Computed values

Formula & Symmetry & Functional & DOS near E$_F$ (about ±0.4 eV) [states/eV per atom] \\
\hline
hexagonal MgSnZr$_6$ & P$\bar{6}$m2, no. 187 & PBEsol & 0.894 \\